Simulation summary

The reaction Ti-O + NH3 → Ti-NH2 + H-O of one molecule with one Ti-O bond in a-SrTiO3 (at one 1.77 Å bond picked for a low transition state, with the attacked Ti bonded to 5 O, and the leaving O to 1 Ti and 3 Sr at angles of 91°, 100° and 147° to the bond, with the molecule beside it, before it reacts) was studied in r2SCAN+rVV10 (remark: a learned potential made the glass; other bonds change too), where its net atomic charge on the attacked Ti (Bader) equals 2.20 e, its QTAIM charge of the leaving O atom equals -1.32 e, its Bader charge on the N atom of the molecule equals -1.35 e and its AIM charge on the hydrogen atom being transferred equals 0.42 e.